Li2MnF6 (space group P-3m1); r²SCAN+U shifted to the HSE06 gap; RI (long-wavelength limit) 1.61; optical dielectric constant 2.59; index of refraction n for 589 nm light 1.64; zero-frequency electronic birefringence Δn(0) 0.027; Δn(589 nm) 0.029; Abbe number 35
Ti<sub>3</sub>Nb<sub>4</sub>V<sub>2</sub> (space group P-1); DFT (r2SCAN); average volume per atom 17.0 Å³ per atom
Sr2CePaP4 (space group P2/m); r²SCAN+rVV10; density of states at the Fermi energy including spin-orbit interaction 0.43 per eV per atom
Y<sub>4</sub>SnBiSe<sub>2</sub> (space group P2/m); r²SCAN+rVV10; unscreened free-carrier plasma energy ħω_p 3.53 eV; lowest plasmon excitation energy 15.29 eV; solar absorptivity of the opaque material 61 %; T<sub>vis</sub> of a 10 nm film 39 %; width of the energy range where the principal components of Re ε differ in sign 0.00 eV; mean imaginary part of the interband dielectric function from 800 to 2500 nm 6.7
NaLiAg2I4 (space group I-4); r²SCAN+rVV10; in-plane (ab) hole effective mass 1.8 m_e; hole eff. mass (c direction) 1.4 m_e
C12H16Cu2N8 (space group Fdd2); r²SCAN+rVV10 shifted to the HSE06 gap; RI (long-wavelength limit) 1.72; optical dielectric constant 2.95; index of refraction n for 589 nm light 1.75; zero-frequency electronic birefringence Δn(0) 0.125; Δn(589 nm) 0.136; Abbe number 31
SrCaAuSb (space group F-43m); hybrid DFT (HSE06); calculated smallest direct band-gap energy E<sub>g</sub>,dir 0.72 eV; calculated band gap in the presence of spin-orbit coupling 0.49 eV; calculated minimum vertical band gap in the presence of SOC 0.49 eV
FeCo<sub>2</sub>Pt<sub>6</sub> (space group Fmmm); DFT (r2SCAN); single-crystal elastic constant C11 323 GPa; single-crystal elastic constant C12 176 GPa; single-crystal elastic constant C13 222 GPa; single-crystal elastic constant C22 327 GPa; single-crystal elastic constant C23 175 GPa; single-crystal elastic constant C33 325 GPa